{"compound": "low-cristobalite SiO₂(101) carrying 4.9 single silanol (≡Si–OH) sites per nm²", "system": "etch step (*O)Si(CH3)3 + HCl(g) → *OH + SiCl(CH3)3(g) (HCl breaking the last Si-O back bond), 1.63 nm² cell", "method": "r2SCAN+rVV10", "remark": "not checked against measurements", "initial-state adsorption energy Ead (negative for binding) [eV]": -0.28, "ΔE_rxn with reactants and products at infinite separation [eV]": 0.24, "ΔE (separated reactants → adsorbed products) [eV]": -0.28, "desorption energy of the gas-phase product [eV]": 0.51}
{"compound": "2×1 reconstruction of the clean Ge(001) surface", "system": "reaction Si3H8(g) → Si2H5* + SiH3* (dissociative adsorption; the two halves go to facing atoms of two dimer rows) at whichever two nearby dimer atoms give the lowest path (bare Ge and bare Ge), 2.56 nm² cell", "method": "r2SCAN+rVV10", "remark": "not checked against measurements", "pre-reaction adsorption energy, negative when bound [eV]": -0.68, "overall reaction energy, from the separated reactants to the product [eV]": -1.64, "reaction energy relative to the separated reactants, product at the best site found [eV]": -2.15}
{"compound": "otherwise H-covered Si(001)-2×1", "system": "reaction SiHCl3(g) → SiHCl2* + Cl* (dissociative adsorption; SiHCl2 goes to the Sn atom and Cl to the Si atom) at the two atoms of one dimer (bare Si and bare Sn), 2.36 nm² cell", "method": "HSE06-D3(BJ)//r2SCAN+rVV10", "remark": "not checked against measurements", "pre-reaction adsorption energy, negative when bound [eV]": -0.55, "overall reaction energy, from the separated reactants to the product [eV]": -2.07}
{"compound": "2×1 reconstruction of the clean Si(001) surface", "system": "reaction PH2C(CH3)3(g) → PH2* + C(CH3)3* (dissociative adsorption; the two halves go to the two atoms of one dimer) at whichever two nearby dimer atoms give the lowest path (bare Si and bare Si), 2.36 nm² cell", "method": "HSE06-D3(BJ)//r2SCAN+rVV10", "remark": "not checked against measurements", "pre-reaction adsorption energy, negative when bound [eV]": -2.02, "overall reaction energy, from the separated reactants to the product [eV]": -2.97}
{"compound": "YF₃ (010)", "system": "ligand transfer F* + Hhfac → hfac* + HF, which hands hfac to a top Y atom (originally bonded to 8 F), 1.66 nm² cell", "method": "rev-vdW-DF2//r2SCAN+rVV10", "remark": "not checked against measurements", "binding energy of the reactant on the surface before reaction (negative if bound) [eV]": -0.89, "ΔE_rxn (separated reactants → adsorbed products, before desorption) [eV]": -0.41, "ΔE_rxn (separated reactants → separated products, lowest-energy surface configuration found) [eV]": -0.08}
{"compound": "bare a-HfO₂ slab", "system": "etch step *HfBr2 + HBr(g) → *HfBr2-Br + H (on 1 O) (HBr splitting its H-Br bond; once the site has reacted with 2 HBr), 1.19 nm² cell", "method": "r2SCAN+rVV10", "remark": "not checked against measurements; one patch of a glass that a learned potential made", "binding energy of the reactant on the surface before reaction (negative if bound) [eV]": -0.55}
{"compound": "unmodified anatase TiO₂(101)", "system": "etch step *TiF2 + HF(g) → *TiF2-F + H (on 1 O) (HF splitting its H-F bond; once the site has reacted with 2 HF), 1.16 nm² cell", "method": "RPBE//r2SCAN+rVV10", "remark": "not checked against measurements", "binding energy of the reactant on the surface before reaction (negative if bound) [eV]": -0.22, "reaction energy ΔEr from the isolated reactants to the product [eV]": -0.09}
{"compound": "AlN(10-10), with one NH2 on each top Al and one H on each top N", "system": "reaction N-AlEt2* + N2H4 → N-AlEt(NHNH2)* + C2H6 (co-reactant's ligand exchange; following N-H* + AlEt3 → N-AlEt2* + C2H6; the grafted Al is bonded to one N and one NH2 of the surface), 0.93 nm² cell", "method": "RPBE//r2SCAN+rVV10", "remark": "not checked against measurements", "pre-reaction adsorption energy, negative when bound [eV]": 0.01, "energy of the separated products relative to the separated reactants [eV]": -1.35, "reaction energy from separated reactants to separated products, best site found [eV]": -1.24, "ΔE_rxn from the separated reactants to the adsorbed products, prior to desorption [eV]": -1.25, "E_des of the gaseous product [eV]": -0.10}
{"compound": "bare Mo(110)", "system": "reaction Ti(NMe2)4 → Ti(NMe2)3* + NMe2* (dissociative adsorption), 1.12 nm² cell", "method": "r2SCAN+rVV10", "remark": "not checked against measurements", "pre-reaction adsorption energy, negative when bound [eV]": -3.53, "overall reaction energy, from the separated reactants to the product [eV]": -3.14, "reaction energy relative to the separated reactants, product at the best site found [eV]": -3.91}
{"compound": "2×1 reconstruction of the clean Si(001) surface", "system": "reaction SnH4(g) → SnH3* + H* (dissociative adsorption) at the two atoms of one dimer (bare Ge and bare Ge), 2.36 nm² cell", "method": "r2SCAN+rVV10", "remark": "not checked against measurements", "pre-reaction adsorption energy, negative when bound [eV]": -0.61, "overall reaction energy, from the separated reactants to the product [eV]": -2.02}
{"compound": "clean (10-10) face of InN", "system": "reaction H2O(g) → OH* + H* (dissociative adsorption; OH goes to the In atom and H to the N atom) at two bonded surface atoms (bare In and bare N), 1.61 nm² cell", "method": "HSE06-D3(BJ)//r2SCAN+rVV10", "remark": "not checked against measurements", "pre-reaction adsorption energy, negative when bound [eV]": -0.82, "overall reaction energy, from the separated reactants to the product [eV]": -2.28}
{"compound": "RuO₂(110) surface without adsorbates", "system": "reaction HfCl4 → HfCl3* + Cl* (dissociative adsorption), 1.18 nm² cell", "method": "RPBE//r2SCAN+rVV10", "remark": "not checked against measurements; its electronic state is in doubt; r2SCAN+rVV10's magnetism here may be an artefact", "pre-reaction adsorption energy, negative when bound [eV]": -1.10, "overall reaction energy, from the separated reactants to the product [eV]": -0.98, "reaction energy relative to the separated reactants, product at the best site found [eV]": -1.83}
{"compound": "bare Si(001)-2×1 surface with one Ga atom occupying the closest equivalent top-layer position that has no bond to the site", "system": "reaction SiH3CH3(g) → SiH2CH3* + H* (dissociative adsorption) at the two atoms of one dimer (bare Si and bare Si), 2.36 nm² cell", "method": "r2SCAN+rVV10", "remark": "not checked against measurements", "pre-reaction adsorption energy, negative when bound [eV]": -0.50, "overall reaction energy, from the separated reactants to the product [eV]": -2.39}
{"compound": "β-Si₃N₄ (0001) surface with NH₂ and NH densities of 6.0 and 6.0 nm⁻², respectively", "system": "reaction N-SiH2(NEt2)* + NH3 → N-SiH2(NH2)* + HNEt2 (co-reactant's ligand exchange; following N-H* + SiH2(NEt2)2 → N-SiH2(NEt2)* + HNEt2; the grafted Si is bonded to one NH of the surface), 1.50 nm² cell", "method": "ωB97M-V//r2SCAN+rVV10", "remark": "not checked against measurements", "pre-reaction adsorption energy, negative when bound [eV]": -0.29, "energy of the separated products relative to the separated reactants [eV]": 0.19, "ΔE_rxn from the separated reactants to the adsorbed products, prior to desorption [eV]": -0.18, "E_des of the gaseous product [eV]": 0.37}
{"compound": "m-WO₃(001), clean surface", "system": "ligand transfer O* + NbF5 → O-NbF4* + F*, which hands F to a top W atom (originally bonded to 5 O), 1.08 nm² cell", "method": "r2SCAN+rVV10", "remark": "not checked against measurements", "binding energy of the reactant on the surface before reaction (negative if bound) [eV]": -1.63, "reaction energy relative to the separated reactants, at the most favorable site found [eV]": -1.12}
{"compound": "zinc-blende ZnS(110), with one H2S for each top Zn, a third of them split into SH and H", "system": "etch step *Zn + *SH + HBr(g) → *Zn-Br + H2S(g) (HBr turning SH into H2S), 1.22 nm² cell", "method": "r2SCAN+rVV10", "remark": "not checked against measurements; the reference surface relaxed to a lower form", "binding energy of the reactant on the surface before reaction (negative if bound) [eV]": -0.40, "ΔE (separated reactants → separated products) [eV]": -0.57, "overall reaction energy at the most favorable site found, separated reactants to separated products [eV]": -0.59}
{"compound": "hydroxylated MgO(111) whose bridging OH density is 13.1 nm⁻²", "system": "reaction O-H* + HfCl4 → O-HfCl3* + HCl (first ligand exchange), 0.91 nm² cell", "method": "HSE06-D3(BJ)//r2SCAN+rVV10", "remark": "not checked against measurements", "pre-reaction adsorption energy, negative when bound [eV]": -2.96, "energy of the separated products relative to the separated reactants [eV]": -2.43, "ΔE_rxn from the separated reactants to the adsorbed products, prior to desorption [eV]": -2.89, "E_des of the gaseous product [eV]": 0.46}
{"compound": "hydroxylated α-Al2O3(1-102), with 4.1 terminal OH and 4.1 bridging OH per nm²", "system": "reaction O-H* + HfCl4 → O-HfCl3* + HCl (first ligand exchange), 1.22 nm² cell", "method": "RPBE//r2SCAN+rVV10", "remark": "not checked against measurements", "pre-reaction adsorption energy, negative when bound [eV]": -0.65, "energy of the separated products relative to the separated reactants [eV]": -0.37, "reaction energy from separated reactants to separated products, best site found [eV]": -0.25, "ΔE_rxn from the separated reactants to the adsorbed products, prior to desorption [eV]": -0.08, "E_des of the gaseous product [eV]": -0.29}
{"compound": "NiCl₂ (10-14)", "system": "ligand transfer Cl* + Zn(C2H5)2 → C2H5* + ZnCl(C2H5), which hands C2H5 to a top Ni atom (originally bonded to 5 Cl), 1.44 nm² cell", "method": "HSE06-D3(BJ)//r2SCAN+rVV10", "remark": "not checked against measurements", "binding energy of the reactant on the surface before reaction (negative if bound) [eV]": -0.82}
{"compound": "H-covered 4H-SiC(0001)", "system": "reaction SiCl2(g) + H* → SiHCl2* (insertion in a surface bond) at a surface Si atom, 0.98 nm² cell", "method": "HSE06-D3(BJ)//r2SCAN+rVV10", "remark": "not checked against measurements", "pre-reaction adsorption energy, negative when bound [eV]": -0.52, "overall reaction energy, from the separated reactants to the product [eV]": -1.56}
{"compound": "clean Si(001)-(2×1) surface with one Sb substituted just below the reaction site", "system": "reaction BH3(g) → BH2* + H* (dissociative adsorption) at the two atoms of one dimer (bare Si and bare Si), 2.36 nm² cell", "method": "RPBE//r2SCAN+rVV10", "remark": "not checked against measurements", "pre-reaction adsorption energy, negative when bound [eV]": -1.46, "overall reaction energy, from the separated reactants to the product [eV]": -1.40}
{"compound": "2×1 reconstruction of the clean Ge(001) surface", "system": "reaction SiH4(g) → SiH3* + H* (dissociative adsorption; SiH3 goes to the Sn atom and H to the Ge atom) at neighbouring atoms of two dimers in one row (bare Ge and bare Sn), 2.56 nm² cell", "method": "RPBE//r2SCAN+rVV10", "remark": "not checked against measurements", "pre-reaction adsorption energy, negative when bound [eV]": 0.24, "overall reaction energy, from the separated reactants to the product [eV]": -0.33}
{"compound": "GaN(10-10) with full NH₂ coverage of the surface Ga sites and full H coverage of the surface N sites (one per site)", "system": "reaction N-GaMe2* + H → N-GaMe* + CH4 (ligand's removal by a hydrogen atom; following N-H* + GaMe3 → N-GaMe2* + CH4; the grafted Ga is bonded to one N and one NH2 of the surface), 0.99 nm² cell", "method": "rev-vdW-DF2//r2SCAN+rVV10", "remark": "not checked against measurements; that state lies past the path's highest saddle", "pre-reaction adsorption energy, negative when bound [eV]": -0.06}
{"compound": "clean Pt(111)", "system": "etch step CHF3(g) → CHF2 (on 1 Pt) + F (on 1 Pt) (CHF3 breaking its C-F bond), 1.07 nm² cell", "method": "r2SCAN+rVV10", "remark": "not checked against measurements; its electronic state is in doubt", "binding energy of the reactant on the surface before reaction (negative if bound) [eV]": -0.30, "reaction energy ΔEr from the isolated reactants to the product [eV]": 0.13}